* a free-standing (101) film of 6 cation layers cut from tetragonal (P42/nmc) ZrO2, indexed on a 3.6 × 3.6 × 5.2 Å cell, with 2 H2O taken up on each face, doped with 1 La for Zr and 1 interstitial H per 45 Å² cell, dopants in the outermost cation layer: r²SCAN+rVV10 (remark: not checked against measurements; includes a lasting rearrangement of the host) ΔE_sol (host + hexagonal La2O3 + H2O → doped host + monoclinic ZrO2) -1.636 eV per La
* unsupported (101) nanosheet comprising 6 cationic layers of t-HfO2 (P42/nmc), indexed on a 3.6 × 3.6 × 5.2 Å cell, with 2 H2O taken up on each face, doped with 1 La for Hf and 1 interstitial H per 45 Å² cell, dopants in the middle layers: one-shot HSE06 on r²SCAN+rVV10 orbitals and geometries (remark: not checked against measurements) ΔE_sol (host + hexagonal La2O3 + H2O → doped host + monoclinic HfO2) -0.016 eV per La
* unsupported (101) nanosheet comprising 6 cationic layers of t-Hf0.5Zr0.5O2 (P42/nmc), indexed on a 3.6 × 3.6 × 5.2 Å cell, Hf and Zr in alternate planes, with 2 H2O taken up on each face, doped with 1 La for Hf and 1 interstitial H per 45 Å² cell, dopants in the outermost cation layer at the face with the higher vacuum level before doping: r²SCAN+rVV10 (remark: not checked against measurements) ΔE_sol (host + hexagonal La2O3 + H2O → doped host + monoclinic HfO2) -1.746 eV per La